First-principles data

We ran optB88-vdW on Au2Ag2Ga [C2/c] and found that its mean density of states in a window of roughly ±0.4 eV centred on E_F is 0.301 states/eV per atom.
We ran r2SCAN on a neutral Pt monovacancy (V_{Pt}) (site 4 of 5) in RuPt12Pd3 [P4/mmm] (periodic cell with 32 atoms) and found that its mean density of states in a window of roughly ±0.4 eV centred on E_F is 1.386 states/eV per atom.
We ran AM05 on FeRh2S4 [I4_1/amd] and found that its mean density of states in a window of roughly ±0.4 eV centred on E_F is 0.569 states/eV per atom.
When Ta substituting for Hf (site 2 of 2) in Hf4ZnGeC2 [P-6m2] (1 in 16) is calculated with HSE12s, the mean density of states in a window of roughly ±0.4 eV centred on E_F is 0.299 states/eV per atom.
When Sr6AgIn [C2/m] is calculated with vdW-DF3-opt1, the mean density of states in a window of roughly ±0.4 eV centred on E_F is 1.002 states/eV per atom.
When NiSi2 [Fm-3m] is calculated with AM05, the mean density of states in a window of roughly ±0.4 eV centred on E_F is 0.324 states/eV per atom.
When Ti4CrPd3 [P4/mmm] is calculated with r2SCAN, the mean density of states in a window of roughly ±0.4 eV centred on E_F is 1.089 states/eV per atom.
When vanadium replacing Ti in TiPd2Zn [I4/mmm] (1 out of 8) is calculated with r2SCAN (remark: doubtful: the average over energy may be far from the value at the Fermi level itself, and can even change the other way), the mean density of states in a window of roughly ±0.4 eV centred on E_F is 0.515 states/eV per atom.
When a neutral Al interstitial in In2Al [Fddd] (36-atom cell) is calculated with LDA, the mean density of states in a window of roughly ±0.4 eV centred on E_F is 0.430 states/eV per atom.
When I substituting for Te in Nb3Te [Pm-3n] (1 in 8) is calculated with optB86b-vdW, the mean density of states in a window of roughly ±0.4 eV centred on E_F is 0.567 states/eV per atom.
We ran r²SCAN+SOC on LaYBi2 [R-3m] and found that its mean density of states in a window of roughly ±0.4 eV centred on E_F is 0.175 states/eV per atom.
When a neutral Ag vacancy (13-fold site) in TiAg2Cu3Al4 [Cm] (30-atom cell) is calculated with HSE06, the mean density of states in a window of roughly ±0.4 eV centred on E_F is 0.368 states/eV per atom.